Ba2SnAs2 (space group P21/c) by r²SCAN+rVV10 -> formation energy -1.10 eV per atom